First-principles data

Cs3RbO2 (Pn-3m) | LDA (remark: doubtful: it includes the strain energy of another functional's geometry) | alloy formation enthalpy from the Fm-3m parent compounds Rb2O and Cs2O 7.488 meV/atom